Calculated properties

| formula | symmetry | case | lab value | functional | remark | result |
|---|---|---|---|---|---|---|
| ordered In0.5Ga0.5Sb | P3m1 | uniaxial strain ε = +3% along [1-100] | - | PET-OMAD-S (machine-learned potential) | without LO-TO splitting | top optical phonon 195 cm-1 |
| In2Ga3AlSb6 | P3m1 | - | - | GGA-PBEsol | - | lowest optical phonon at the zone centre (negative if imaginary) 24.85 cm⁻¹ |
| Ga3AlB2N6 | Amm2 | under 0.5 GPa pressure | - | rev-vdW-DF2 | - | volume 12.4 Å³/atom |
| Al2Au | I4/mcm | +0.75% (110) biaxial strain | - | GGA-PBEsol | - | density of states within about 0.2 eV of the Fermi level 0.360 states/eV per atom; energy relative to the unstrained cell 1.046 meV/atom; mean in-plane stress, positive in tension 0.953 GPa |
| MnAuNiGe | F-43m | - | - | MACE-MPA-0 (machine-learned potential) | - | elastic constant C11 106.5 GPa; elastic constant C12 137.6 GPa; elastic constant C44 20.02 GPa |
| GaAs | - | - | band gap 1.42 eV (cubic, direct) | GW (G₀W₀@PBE) | - | calculated smallest direct gap 0.965 eV |
| Mg2CdZn3O6 | P3m1 | -1.2% (11-20) biaxial strain | - | PET-OMat-S (machine-learned potential) | - | energy relative to the unstrained cell 2.703 meV/atom; mean in-plane stress, positive in tension -3.429 GPa |
| HfTi2N2O | I4mm | -4.5% (001) biaxial strain | - | LDA | - | strain normal to the (001) plane 3.309 % |
| AlGa3P4 | P-43m | -2.4% biaxial strain in the (001) plane | - | GW (G₀W₀@PBEsol) | - | calculated smallest direct gap 1.846 eV |
| AlSc2N3 | P-3m1 | - | - | HSE | - | calculated band gap 1.49 eV |
| TaMoN2 | P-3m1 | using the VMoN2 cell parameters | - | r²SCAN | - | density of states within about 0.2 eV of the Fermi level 0.340 states/eV per atom; mean Fermi velocity 6.894 10⁵ m/s |
| In3GaAl2Sb6 | Cm | - | - | SevenNet-l3i5+D3(BJ) (machine-learned potential) | - | lowest optical phonon at the zone centre (negative if imaginary) 28.84 cm⁻¹ |